- ordered PtGe₀.₅Si₀.₅ [#31]: PBEsol DOS near E_F (about ±0.2 eV) 0.236 states/eV per atom